Crystal & Symmetry & Case & Method & Near-Fermi-level density of states (DOS, window half-width ≈ 0.4 eV) [states/eV per atom] \\
\hline
Rh4Ni3PtGe4 & P-43m & at 12 GPa & r2SCAN meta-GGA & 0.403 \\
In3NAs2 & P3m1 & pressurized to 2 GPa & HSE06 hybrid DFT & 0.071 \\